Calculated properties

LAK gives Al₂Fe₃Mo [P3m1, no. 156] (remark: doubtful: it includes the strain energy of another functional's geometry) an energy of mixing from Fe2Al and Mo2Al in the P-3m1 structure of 134.5 meV/atom.